Calculated properties

compound & space group & system & method & result \\
\hline
FeNi$_5$B$_6$ & #38 & - & HSE06 & density of states within about 0.4 eV of the Fermi energy 0.187 states/eV per atom; electron spin polarization in an energy window around E$_F$ 6.84 %; largest atomic spin magnetic moment 2.292 μB \\
ZrTa$_4$Nb$_3$N$_8$ & #156 & carbon substituting for nitrogen (C$_{N}$) (site 7 of 8), 12.5% C-doped & OFR2 & density of states within about 0.4 eV of the Fermi energy 0.293 states/eV per atom \\
TiWN$_2$ & #156 & oxygen substituting for nitrogen (O$_{N}$) (next to 1 Ti and 3 W), 25% O-doped & PBEsol & density of states within about 0.4 eV of the Fermi energy 0.510 states/eV per atom \\
Rb$_2$PdAgF$_6$ & #139 & - & SG4 & density of states within about 0.4 eV of the Fermi energy 0.282 states/eV per atom \\
Hf$_2$VS$_4$Te$_2$ & - & neutral sulfur vacancy defect (Va$_{S}$) (next to 1 Hf and 2 V) in a sheet, simulation box of 27 atoms & HSE06 & density of states within about 0.4 eV of the Fermi energy 0.143 states/eV per atom; electron spin polarization in an energy window around E$_F$ 48.57 %; net spin magnetisation per cell 6.999 μB; largest atomic spin magnetic moment 2.187 μB \\
PtCo$_2$CuRuAl$_5$ & #8 & - & PBEsol & density of states within about 0.4 eV of the Fermi energy 0.623 states/eV per atom; enthalpy of mixing ΔH$_{mix}$ from the C2/m end members PtCo$_2$Cu$_2$Al$_5$ and PtCo$_2$Ru$_2$Al$_5$ -1.273 meV atom⁻¹ \\
CaMnIrGe$_2$ & #119 & nickel substituting for iridium (Ni$_{Ir}$), 20% Ni-doped & LDA & density of states within about 0.4 eV of the Fermi energy 0.622 states/eV per atom; electron spin polarization in an energy window around E$_F$ -28.85 %; net spin magnetisation per cell 11.71 μB; largest atomic spin magnetic moment 2.386 μB \\
Sr$_2$Cu$_3$Ga$_4$Ge & #115 & - & PBEsol & density of states within about 0.4 eV of the Fermi energy 0.394 states/eV per atom \\
Sr2IrNi & R3m & Rh substituting for Ir, 1 in 7 & PBEsol & density of states within about 0.4 eV of the Fermi energy 1.186 states/eV per atom \\
Zr$_3$TiSeTe$_7$ & #156 & neutral titanium-on-tellurium antisite (Ti$_{Te}$) (site 2 of 7), simulation box of 36 atoms & HSE06+D3(BJ) & density of states within about 0.4 eV of the Fermi energy 0.427 states/eV per atom \\
tantalum triselenide & #11 & yttrium substituting for tantalum (Y$_{Ta}$) (site 2 of 2), sublattice concentration 1/8 & r2SCAN & density of states within about 0.4 eV of the Fermi energy 0.155 states/eV per atom \\
ordered Mg$_{0.625}$Zn$_{0.375}$ & #193 & - & PBEsol & density of states within about 0.4 eV of the Fermi energy 0.353 states/eV per atom \\
Pt$_2$In$_3$ & #164 & lead substituting for indium (Pb$_{In}$) (6-fold site), sublattice concentration 1/18 & r2SCAN-L & density of states within about 0.4 eV of the Fermi energy 0.277 states/eV per atom \\
Au4Ag4GaSn15 & P1 & - & PBEsol & density of states within about 0.4 eV of the Fermi energy 0.441 states/eV per atom \\
CaPtAs & #187 & strontium substituting for calcium (Sr$_{Ca}$), 25% Sr-doped & LDA & density of states within about 0.4 eV of the Fermi energy 0.456 states/eV per atom \\
Nb$_3$Te & #223 & nitrogen substituting for tellurium (N$_{Te}$), sublattice concentration 1/8 & PBEsol & density of states within about 0.4 eV of the Fermi energy 0.556 states/eV per atom \\